Computed values

RuAl(110)/Pca2_1-Hf$_{0.5}$Zr$_{0.5}$O$_{2}$(001)/RuAl(110) heterostructure under short-circuit boundary conditions, 8 cation planes thick, ordered alloy, CsCl-type RuAl strained to fit the film, abrupt single-domain model, polarization counted from cubic fluorite, with 1/2 O removed and 1/2 F added for each outermost cation at its top interface, polarized away from the top interface | RPBE on r2SCAN+rVV10 geometries (remark: not checked against measurements; includes any change in the interface's reconstruction) | energy change from the stoichiometric interface (relative to O2 and F2 at 0 K, uncorrected) 0.10 eV per O replaced